First-principles data

compound, symmetry, functional, result
BaAl2O(BO3)2, R32, r²SCAN, stiffness matrix element C11 192 GPa; stiffness matrix element C12 57.8 GPa; stiffness matrix element C13 71.3 GPa; stiffness matrix element C33 120 GPa; stiffness matrix element C44 12.8 GPa; stiffness matrix element C14 6.7 GPa
RuVAs, No. 216, r²SCAN, stiffness matrix element C11 266 GPa; stiffness matrix element C12 164 GPa; stiffness matrix element C44 71.9 GPa
TaAlO4, No. 30, r²SCAN, stiffness matrix element C44 86.8 GPa; stiffness matrix element C55 79.2 GPa; stiffness matrix element C66 124 GPa
HfCaSi2O7, No. 5, r²SCAN, stiffness matrix element C46 24.0 GPa
V2Ni2SrO8, No. 110, r²SCAN+U and HSE06, stiffness matrix element C11 175 GPa; stiffness matrix element C12 72.2 GPa; stiffness matrix element C13 64.5 GPa; stiffness matrix element C33 150 GPa; stiffness matrix element C44 55.0 GPa; stiffness matrix element C66 49.6 GPa
CdGeAsP, No. 9, r²SCAN, stiffness matrix element C11 120 GPa; stiffness matrix element C12 32.1 GPa; stiffness matrix element C13 53.2 GPa; stiffness matrix element C22 120 GPa; stiffness matrix element C23 53.5 GPa; stiffness matrix element C33 90.1 GPa
SnNiZnF6, No. 149, r²SCAN+U and HSE06, stiffness matrix element C11 122 GPa; stiffness matrix element C12 73.9 GPa; stiffness matrix element C13 64.8 GPa; stiffness matrix element C33 82.8 GPa; stiffness matrix element C44 31.8 GPa; stiffness matrix element C15 11.0 GPa
In2AgPSe2, No. 119, r²SCAN+rVV10 and r²SCAN, stiffness matrix element C11 92.0 GPa; stiffness matrix element C12 33.8 GPa; stiffness matrix element C13 51.1 GPa; stiffness matrix element C33 76.5 GPa; stiffness matrix element C44 18.6 GPa; stiffness matrix element C66 10.6 GPa